Relaxed structures from a DFT study of a recoiling P atom in InP (F-43m); bonded to 4 In, 144-atom cell at 0 K, 54° from pointing at a bonded neighbour, on a line that passes 1.4 Å from the P atom 3.9 Å ahead

They can include metastable forms, forms that only their symmetry keeps from distorting, and reference structures, such as a clean host or a free molecule. Many lattices were held, and may come from another functional. Learned potentials proposed many of the starting structures, and made any amorphous part.

A supercell after a recoil (72 In and 72 P atoms), relaxed in r2SCAN:
144
Lattice="11.8041 -8.8531 -8.8531 11.8041 -8.8531 8.8531 -11.8041 -8.8531 8.8531" pbc="T T T"
P 10.351 -10.265 -7.379
In 8.83 -8.829 -5.915
P 13.21 -10.32 -4.463
P 10.372 -13.257 -4.379
P 7.4 -10.307 -4.387
P 16.157 -13.12 -4.245
In 11.709 -8.823 -3.042
In 5.95 -14.741 -2.917
In 17.691 -14.634 -2.867
In 8.878 -11.79 -2.913
In 5.928 -8.825 -2.912
In 14.624 -11.614 -2.737
P 4.455 -10.348 -1.473
P 10.349 -16.257 -1.391
P 4.481 -16.22 -1.445
P 16.258 -16.198 -1.441
P 7.402 -13.263 -1.428
P 13.209 -13.338 -1.444
P 10.344 -10.318 -1.444
P 7.379 -7.346 -1.412
P 4.452 -4.398 -1.44
In 5.926 -17.715 0.044
In 17.729 -17.684 0.014
In 0.038 -17.636 0.027
In 8.831 -14.793 0.049
In 3.012 -14.748 0.039
In 14.771 -14.717 0.006
In 0.086 -11.809 0.015
In 3.007 -8.841 0.035
In 8.862 -8.847 0.026
In 0.085 -5.882 0.022
In 2.984 -2.911 0.035
In 11.839 -17.703 0.091
In 11.712 -11.912 0.052
In 5.93 -11.786 0.05
In 5.914 -5.856 0.076
P 4.456 -19.168 1.532
P 16.284 -19.172 1.509
P 7.387 -16.264 1.546
P 1.543 -16.211 1.524
P 13.343 -16.206 1.516
P 19.19 -16.184 1.467
P -1.38 -13.29 1.495
P 4.475 -13.282 1.536
P 16.26 -13.21 1.471
P 13.206 -10.39 1.452
P 1.542 -10.335 1.508
P 7.38 -10.286 1.528
P -1.361 -7.342 1.538
P 1.523 -4.398 1.506
P 10.352 -19.189 1.564
P 10.266 -13.328 1.555
P 4.431 -7.325 1.551
In 14.778 -11.748 2.934
In 11.803 -8.857 2.93
In -0.013 -2.94 2.925
In 17.754 -20.645 2.985
In 2.969 -17.721 3.014
In 14.81 -17.69 2.98
In 0.061 -14.757 2.998
In 5.935 -14.773 3.025
In 11.864 -14.731 2.973
In 17.733 -14.705 2.955
In 2.993 -11.809 3.009
In 8.849 -11.77 2.997
In 0.084 -8.858 2.998
In 5.917 -8.799 3.018
In -2.866 -5.885 2.995
In 5.888 -20.596 3.095
In 8.855 -17.713 3.063
In -2.766 -11.858 3.07
In 2.982 -5.812 3.064
P 13.351 -19.206 4.43
P -1.542 -16.171 4.4
P 10.425 -16.234 4.44
P 16.275 -16.194 4.446
P 13.327 -13.226 4.443
P 10.351 -22.109 4.474
P 4.458 -16.254 4.518
P -4.394 -13.255 4.456
P 1.522 -13.281 4.499
P 7.416 -13.271 4.476
P -1.36 -10.323 4.522
P 4.456 -10.315 4.477
P 10.342 -10.292 4.459
P 1.52 -7.367 4.477
P -4.293 -7.338 4.539
P 7.363 -7.295 4.509
P 7.327 -19.102 4.616
In 14.83 -20.722 5.86
In 11.889 -17.72 5.92
In 9.043 -14.657 5.875
In 14.792 -14.719 5.919
In -5.882 -11.788 5.924
In 5.925 -11.804 5.942
In 11.879 -11.726 5.92
In 8.869 -8.801 5.933
In -0.015 -5.952 5.939
In 8.88 -20.618 5.968
In 2.974 -14.788 5.976
In -2.957 -14.728 5.959
In 0.074 -11.807 6.003
In -2.882 -8.89 5.989
In 2.982 -8.84 5.96
In 5.978 -17.485 6.166
P 1.402 -16.276 7.33
P 10.352 -25.019 7.394
P 13.353 -22.151 7.379
P 10.418 -19.177 7.408
P 13.343 -16.225 7.394
P 7.668 -16.089 7.415
P -1.461 -13.27 7.436
P 4.493 -13.311 7.434
P 10.448 -13.207 7.41
P -4.404 -10.342 7.425
P 7.401 -10.304 7.391
P 13.336 -10.258 7.409
P 7.325 -21.968 7.482
P 1.533 -10.319 7.469
In 2.484 -18.448 8.13
P 4.851 -18.027 8.552
In 8.925 -11.742 8.843
In 8.854 -23.523 8.869
In 9.008 -17.674 8.911
In 0.001 -14.802 8.867
In 6.158 -14.65 8.853
In -2.936 -11.799 8.931
In 3.024 -11.819 8.898
In 5.975 -20.413 9.093
P 4.876 -16.436 10.147
P 1.535 -13.347 10.315
P -1.494 -16.21 10.37
P -4.442 -13.221 10.436
P 7.513 -13.193 10.393
P 7.665 -19.168 10.493
In 3.039 -14.944 11.637
In 0.063 -11.848 11.829
In 6.157 -17.728 11.935
In -2.948 -14.724 11.859
P 1.535 -16.263 13.236
P 4.474 -13.397 13.185
P 4.491 -19.148 13.27
In 0.065 -14.752 14.739
In 3.022 -17.683 14.762

A supercell after a recoil (72 In and 72 P atoms), relaxed in r2SCAN:
144
Lattice="11.8041 -8.8531 -8.8531 11.8041 -8.8531 8.8531 -11.8041 -8.8531 8.8531" pbc="T T T"
P 10.357 -10.295 -7.332
In 11.849 -11.745 -5.841
In 8.882 -8.835 -5.848
P 16.253 -13.225 -4.387
P 7.397 -10.28 -4.357
P 13.333 -10.276 -4.389
P 10.389 -13.123 -4.274
In 5.957 -14.715 -2.922
In 11.922 -14.63 -2.905
In 15.052 -11.49 -2.886
In 5.913 -8.843 -2.877
In 8.875 -11.704 -2.836
P 13.464 -13.096 -1.484
P 4.488 -16.184 -1.437
P 16.237 -16.222 -1.429
P 10.419 -16.15 -1.448
P 7.416 -13.247 -1.419
P 4.446 -10.316 -1.399
P 10.374 -10.262 -1.38
P 7.401 -7.376 -1.412
P 4.453 -4.396 -1.44
In -0.005 -17.69 0.003
In 17.728 -17.697 0.034
In 5.971 -17.647 0.047
In 14.708 -14.762 0
In 3.007 -14.72 0.042
In 8.91 -14.722 0.047
In 0.024 -11.826 0.04
In 11.857 -11.795 0.019
In 2.958 -8.822 0.048
In 5.906 -5.897 0.03
In 0.183 -5.665 0.023
In 3.058 -2.83 0.022
In 11.804 -17.695 0.051
In 5.923 -11.805 0.074
In 8.862 -8.843 0.09
P 1.441 -16.175 1.436
P 4.498 -19.102 1.518
P 16.222 -19.129 1.511
P 7.437 -16.188 1.531
P 13.25 -16.198 1.529
P 19.202 -16.22 1.521
P -1.452 -13.287 1.52
P 10.37 -13.237 1.524
P 1.484 -10.321 1.505
P 13.323 -10.328 1.535
P 4.436 -7.354 1.526
P 1.626 -4.254 1.541
P 10.323 -19.149 1.55
P 16.148 -13.371 1.591
P 4.476 -13.288 1.564
P 7.403 -10.342 1.559
P -1.162 -6.924 1.751
In 2.884 -17.647 2.891
In 11.834 -20.625 2.986
In 17.719 -20.567 2.985
In 14.744 -17.672 2.986
In 0.038 -14.741 3.009
In 11.78 -14.734 3.038
In -2.899 -11.825 3.019
In 2.976 -11.789 2.988
In 5.899 -8.855 2.992
In 0.03 -8.819 2.973
In 2.974 -5.851 3.001
In 8.817 -17.697 3.059
In 5.969 -14.766 3.072
In 17.738 -14.798 3.055
In 8.852 -11.847 3.06
In 14.795 -11.767 3.064
In -2.92 -5.69 3.102
P 4.35 -16.254 4.382
P 7.378 -7.362 4.444
P -4.361 -7.33 4.445
P 16.278 -22.075 4.476
P 7.293 -19.2 4.477
P 13.295 -19.152 4.483
P -1.447 -16.208 4.48
P 10.311 -16.228 4.525
P 16.226 -16.232 4.5
P -4.396 -13.279 4.489
P 1.514 -13.263 4.479
P 13.284 -13.245 4.483
P -1.449 -10.293 4.453
P 4.45 -10.335 4.486
P 10.345 -10.296 4.451
P 1.511 -7.34 4.474
P 7.471 -13.369 4.598
In 8.852 -20.694 5.824
In 11.837 -23.583 5.934
In 14.783 -20.62 5.949
In 5.314 -18.14 5.863
In 0.028 -17.7 5.931
In 3.061 -14.708 5.934
In 0.04 -11.772 5.93
In -2.882 -8.78 5.94
In 2.968 -8.845 5.94
In 8.841 -8.843 5.922
In 5.867 -5.912 5.902
In 11.798 -17.69 5.969
In -2.923 -14.756 5.972
In 14.758 -14.727 5.956
In -5.844 -11.781 5.972
In 5.937 -11.84 5.952
In 11.818 -11.739 5.951
In 8.837 -14.998 6.242
P 6.9 -16.599 7.076
P 10.356 -19.317 7.324
P 10.337 -25.072 7.371
P 7.404 -22.178 7.364
P 13.321 -22.119 7.411
P 1.5 -16.169 7.376
P 13.281 -16.197 7.437
P -1.446 -13.242 7.406
P 10.365 -13.215 7.396
P -4.364 -10.271 7.411
P 1.5 -10.315 7.433
P 7.396 -10.315 7.415
P 13.325 -10.273 7.401
P 4.544 -13.332 7.485
In 8.476 -18.096 8.457
In 8.899 -23.633 8.893
In 6.16 -14.927 8.89
In 0.017 -14.699 8.898
In -2.915 -11.767 8.892
In 3.024 -11.81 8.86
In 8.887 -11.783 8.903
In 2.778 -17.431 9.109
In 6.105 -21.049 9.168
P 9.021 -15.871 9.174
P -4.392 -13.284 10.317
P 7.332 -19.278 10.385
P -1.437 -16.208 10.357
P 4.51 -16.189 10.411
P 1.518 -13.244 10.362
P 7.366 -13.191 10.396
In -2.943 -14.758 11.813
In -5.861 -11.831 11.788
In 0.014 -17.667 11.86
In 5.954 -17.693 11.868
In 2.992 -14.684 11.87
P 1.522 -16.2 13.311
P -1.443 -13.308 13.262
P 4.484 -19.152 13.356
In 3 -17.65 14.807
